Within r²SCAN, Sn substituting for As in Rb4PtAs2 (R-3m) (1 in 8) is found to have a cell length a of 5.897 Å, a cell parameter along the c axis of 28.60 Å, an average distance from the dopant site to its nearest neighbor of 2.505 Å and a relative change in mean atomic volume of 2.297 %.

The neutral point defect V_Ir (next to 12 Ir) in NbIr7 (Fm-3m) (periodic cell with 32 atoms) was studied in r²SCAN, where its mean outward displacement of first-shell atoms from the defect site equals 0.017 Å and its largest displacement magnitude among host-lattice atoms equals 0.017 Å.

Sc6SbSe5 (C2/m) was studied in PBEsol, where its mean density of states in a window of roughly ±0.4 eV centred on EF equals 0.553 states/eV per atom, its G_VRH equals 44.13 GPa, its Young's modulus E in the Hill approximation equals 113.1 GPa, its Poisson's ratio (Voigt–Reuss–Hill average) equals 0.282, its vL (polycrystal) equals 5.221 km/s and its isotropic aggregate VS equals 2.878 km/s.

The point defect Si_C in a sheet of Nb2CSe2 (1/9 substitution) was studied in r2SCAN+SOC, where its mean density of states in a window of roughly ±0.4 eV centred on EF equals 0.202 states/eV per atom.

The (110) face of Ag2GeS2Se (Cmc21) (12.0 Å thick film) was studied in PBEsol, where its conduction band minimum below the vacuum level equals 4.61 eV.

The point defect Hf_Zr (next to 3 Si and 4 Zn) in Zr2ZnSi (C2) (1/14 substitution) was studied in SOGGA, where its mean density of states in a window of roughly ±0.4 eV centred on EF equals 0.653 states/eV per atom.

Within PBEsol, NbMoRuC (P-6m2) is found to have a wavenumber of the lowest-lying optical phonon at the Brillouin zone centre (negative if imaginary) of 58.96 cm^-1.

TiPt5 (Cmmm) was studied in AM05, where its calculated VBM–CBM gap equals 0.00 eV.

Within LDA, a neutral Zn vacancy (site 3 of 3) in MgZnSe2 (Cm) (24-atom cell) (remark: doubtful: the moment doesn't fit the electron count, so bands are partly filled on this k-mesh) is found to have a calculated largest eigenvalue gap in the neighborhood of the Fermi level of 1.288 eV and a calculated HOMO-LUMO energy gap ΔEHL of 0.000 eV.

Within PBEsol, the neutral point defect Ti_i in Ti3FeS6 (P-31c) (40-atom simulation cell, with respect to the elemental phases) is found to have an energy of formation of -2.45 eV.

Within HSE06, Zr3TiSi4O16 (C2) is found to have a calculated VBM–CBM gap of 4.04 eV.

Within r²SCAN, the neutral point defect C_i in VMo2 (I4/mmm) (periodic cell with 27 atoms) is found to have a largest displacement magnitude among host-lattice atoms of 0.338 Å.